First-principles data

Q: What does AM05 give for a neutral hydrogen interstitial defect in SrPd₄Bi₂ (space group I4/mcm, No. 140) (cell size N_atoms = 28)?
A: The DOS within ~0.4 eV of EF is 0.466 states/eV per atom.

Task: estimate the r2SCAN meta-GGA result for PtCu₃ (space group C2/m, No. 12).
Answer: DOS within ~0.4 eV of EF 0.299 states/eV per atom

Q: What does r2SCAN+rVV10 give for Co4Al13 (space group Pnnm)?
A: The DOS within ~0.4 eV of EF is 0.291 states/eV per atom.

Q: What does DFT (PBEsol) give for sulfur at the selenium position in Nb₃MnSe₆ (space group P6₃22, No. 182) (substituted fraction x = 1/24)?
A: The DOS within ~0.4 eV of EF is 0.406 states/eV per atom, the spin polarization around the Fermi energy is 50.21 %, the total spin magnetic moment of the cell is 16.63 μ_B and the largest local spin magnetic moment μ_spin is 3.755 μ_B.

Task: estimate the HSE06 hybrid DFT result for a neutral La vacancy in Sr2LaMn2O7 (space group I4mm) (48-atom cell).
Answer: DOS within ~0.4 eV of EF 0.048 states/eV per atom, spin polarization around the Fermi energy 100 %, total spin magnetic moment of the cell 25 μ_B and largest local spin magnetic moment μ_spin 2.989 μ_B

Task: estimate the DFT (PBEsol) result for molybdenum at the titanium position in perovskite YTiO₃ (space group Pnma, No. 62) (substituted fraction x = 1/8) (remark: doubtful: the cell isn't fully relaxed).
Answer: DOS within ~0.4 eV of EF 0.378 states/eV per atom, spin polarization around the Fermi energy 57.45 %, total spin magnetic moment of the cell 3.988 μ_B and largest local spin magnetic moment μ_spin 0.861 μ_B

Q: What does DFT (PBEsol) give for Ta (space group Pm3̄n, No. 223)?
A: The DOS within ~0.4 eV of EF is 1.080 states/eV per atom.

Q: What does r2SCAN+rVV10 give for CuInGa₄O₈ (space group F4̄3m, No. 216)?
A: The DOS within ~0.4 eV of EF is 0.485 states/eV per atom, the spin polarization around the Fermi energy is -10.85 % and the largest local spin magnetic moment μ_spin is 0.061 μ_B.

Task: estimate the r2SCAN meta-GGA result for a neutral Bi vacancy (site 1 of 2) in Ba8Bi5Se (space group I-4) (28-atom cell).
Answer: DOS within ~0.4 eV of EF 0.107 states/eV per atom

Q: What does OFR2 give for a neutral Se-on-Te antisite in Y2TeSe (space group P4mm) (32-atom cell)?
A: The DOS within ~0.4 eV of EF is 0.526 states/eV per atom.

Q: What does N12 give for Zr₄CoNi (space group I422, No. 97)?
A: The DOS within ~0.4 eV of EF is 1.249 states/eV per atom.

Q: What does r2SCAN meta-GGA give for La₈Ru₃Pt₂ (space group P1̄, No. 2)?
A: The DOS within ~0.4 eV of EF is 0.672 states/eV per atom.